Calculated properties

| Compound | Symmetry | Theory | V/N [Å^3/atom] |
|---|---|---|---|
| Hg3RbNa2BiAs | #156 | WC | 28 |
| SnGe5C2 | #25 | GFN1-xTB (tight binding) | 19 |